amorphous phase of In-Ga-Zn-O with 1:1:2 cation stoichiometry, Zn atom (bonded to 4 O; 3.57 Å from the defect) at interstitial H (charge -1; as H on metal; nearest metals Zn at 1.5 Å, In at 2.0 Å, In at 3.3 Å, Zn at 3.6 Å and In at 3.7 Å) | r2SCAN meta-GGA (remark: such values missed their lab check; a learned potential made the glass; usually not the lowest form at this charge; includes a lasting rearrangement of the glass) | quadrupole coupling C_Q of ⁶⁷Zn: -21.8 MHz | field-gradient asymmetry η: 0.36
Si dangling bond (three C back bonds) near the interface of SiO2 with the polar faces of 4H-SiC, 0.8 Å into the 4H-SiC from interface 1, the Si face, (0001), of 4H-SiC against SiO2, total charge 0, reaction: Si-H → bare Si + H in a nearby bond | HSE06 hybrid DFT (remark: one path at one site in one model; the bonds that change differ from those named; an end point may not be fully relaxed; the reactants have a lower arrangement; this method missed its lab check) | energy of the initial state relative to the neutral passivated site alone: 0.06 eV
HfO2:Ce (Pca2₁, Ce on 6.25% of cation sites), (111)-oriented film at 0% biaxial strain, single Hf30Ce2O64 special quasirandom structure | r²SCAN+rVV10 | effective coordination number of Ce: 6.7 | mean bond length of Ce: 2.261 Å | effective coordination number of Hf: 6.8 | mean bond length of Hf: 2.135 Å | effective coordination number of O: 3.4 | mean bond length of O: 2.139 Å
reaction HfF(NH3)(g) + e⁻ → Hf(NH3)⁺(g) + F(g) + 2e⁻ | ωB97M-V//ωB97X-D3(BJ) (remark: not checked against measurements) | thermochemical threshold energy at 0 K: 12.39 eV
non-crystalline InGaZnO4, O atom (bonded to 2 In and 1 Ga; 2.90 Å from the defect) at interstitial H (charge -1; as H on metal; nearest metals In at 1.8 Å, In at 2.0 Å, Ga at 3.0 Å, Ga at 3.0 Å and In at 3.1 Å) | r2SCAN meta-GGA (remark: such values missed their lab check; a learned potential made the glass; usually not the lowest form at this charge; includes a lasting rearrangement of the glass) | quadrupole coupling C_Q of ¹⁷O: 4.95 MHz | field-gradient asymmetry η: 0.24
Mo(110), with half a layer of O in threefold hollows (2×1), surface Mo atom (bonded to 2 O and 10 Mo, and to C of the adsorbate; 1.2 Å below the adsorbate-free surface's top heavy atom) beside intact adsorbed CO, coverage 0.89 per nm² | r²SCAN on r²SCAN+rVV10 geometries | Bader charge of Mo (ground state): 0.69 e | Bader charge of Mo (with the core hole, counting its charge): 0.22 e
normal Si-Si linkage near the interface of Si-lattice-matched strained Si0.75Ge0.25(001) with SiO2, 1.6 Å into the Si0.75Ge0.25 from interface 1, total charge 0, reaction: Si-Si + H2 → Si-H + H-Si | r²SCAN + harmonic transition-state theory (remark: one path at one site in one model; the reactants have a lower arrangement; only H's modes are counted; no tunnelling; not checked against measurements) | kinetic isotope effect on the forward rate, hydrogen over deuterium (at 125 °C): 2.8 | kinetic isotope effect on the forward rate, hydrogen over deuterium (at 400 °C): 2.3
an isolated pair of neutral Ge and Br atoms, lowest electronic state found, head-on collision, by centre-of-mass energy | scalar-relativistic LDA (remark: not checked against measurements) | distance of closest approach (at 1 eV): 1.711 Å | distance of closest approach (at 3 eV): 1.651 Å | distance of closest approach (at 10 eV): 1.511 Å | distance of closest approach (at 30 eV): 1.312 Å | distance of closest approach (at 100 eV): 1.045 Å | distance of closest approach (at 300 eV): 0.814 Å
L12 Al3Sc (space group Pm-3m), W on Al's site | RPBE (remark: not checked against measurements) | relaxation volume: 2.2 Å³ | slope of the formation energy with tensile biaxial strain in the (001) plane (minimum over orientations): -38 meV/% | slope of the formation energy with tensile biaxial strain in the (001) plane (maximum over orientations): 21 meV/% | slope of the formation energy with tensile strain under uniaxial stress along [100] (minimum over orientations): -40 meV/% | slope of the formation energy with tensile strain under uniaxial stress along [100] (maximum over orientations): 9 meV/%
second transition state in the aqueous cleavage of the Si-N bond of Si(OH)2-NH in the ring Si(OH)2NH(SiH2NH)2 (a cluster model of silicon nitride) by water (helped by H3PO4), 3 further explicit waters, etchant at 1 mol/L, associative path; at this point: H transfer | ωB97M-V/SMD//B3LYP-D4 | Si-N Wiberg bond order (bond to the leaving group): 0.74 | intrinsic atomic orbital charge on the central Si: 1.80 e | intrinsic atomic orbital charge on the leaving N: -1.20 e
bare copper(111), reaction Ta(NMe2)5 → Ta(NMe2)4* + NMe2* (Ta(NMe2)5 = pentakis(dimethylamido)tantalum) at a full inhibitor layer of butanethiol (bound by BuSH → C4H9S* + ½ H2; 6.1 per nm²), less one molecule per cell,, 1.48 nm² periodic slab, gas held at 10 Pa | transition-state theory on optB88-vdW//r²SCAN+rVV10 (remark: not checked against measurements; a surface atom is drawn up, over an unknown barrier; an unconfirmed saddle; with estimated vibrations) | log10 of the rate constant of the reaction from the adsorbed state in s⁻¹ (250 °C): -8.9
rutile MgF2 (space group P42/mnm), interstitial P | G₀W₀@r²SCAN + r²SCAN relaxation energies (remark: a lower state may be missing; the host's gap may be too narrow; not converged with the cell's size; not checked against measurements) | transition level above valence band (+1/0): 7.68 eV | transition level above valence band (0/-1): 8.40 eV
4H-SiC, Cr_C center, Cr_C at the k site of the 4H polytype, relaxed off-site to a vacancy-interstitial-like geometry, q = +1, 3 unpaired electrons, 1×10²⁰ defects cm⁻³, without phonon-carrier scattering, isotropic average | r²SCAN + T-matrix and Boltzmann transport (remark: this method missed its lab check on dopants that give free carriers; the defect's scattering is probably a little low; leaves out scattering by the defect's spin or reorientation) | lattice thermal conductivity at 300 K (free paths limited by boundaries to 20 nm): 21.4 W/(m K) | lattice thermal conductivity at 300 K (free paths limited by boundaries to 100 nm): 39.8 W/(m K) | lattice thermal conductivity at 300 K (free paths limited by boundaries to 1000 nm): 66.1 W/(m K)
a-Si3N4 with an areal density of 4.3 per nm² for NH2 and 4.3 per nm² for NH, reaction N-H* + MoO2Cl2 → N-MoO2Cl* + HCl at a full inhibitor layer of butyltrihydroxysilane (bound by Si(nBu)(OH)3 + NH2* → SiC4H11O3* + NH3; 3.4 per nm²), less one molecule per cell,, 1.16 nm² periodic slab, gas held at 10 Pa | transition-state theory on rev-vdW-DF2//r²SCAN+rVV10 (remark: not checked against measurements; an unconfirmed saddle; its edge-sharing tetrahedra may be unusually reactive; one patch of a glass that a learned potential made; the reference layer relaxed to a lower form; the separated products may be too high; the slab has a lower form; with estimated vibrations) | log10 of the net rate per site in s⁻¹, ignoring competing reactions (250 °C): 2.0 | log10 of the net rate per site in s⁻¹, ignoring competing reactions (400 °C): 1.9 | log10 of the net rate per site in s⁻¹, ignoring competing reactions (550 °C): 1.9
gas-phase reaction TaF4(NEtMe) → TaF4(NHMe) + C2H4 | PBE0-D3(BJ) (remark: not checked against measurements) | reaction enthalpy at 298 K: 90.5 kJ/mol | reaction entropy at 298 K and 1 bar: 157 J/(mol K)
I⁺ fragment ion production via e⁻ + SiFBrI2 → SiFBrI + I⁺ + 2e⁻ in the gas phase | B2GP-PLYP-D3(BJ)//ωB97X-D3(BJ) (remark: not checked against measurements) | thermochemical threshold energy at 0 K: 13.29 eV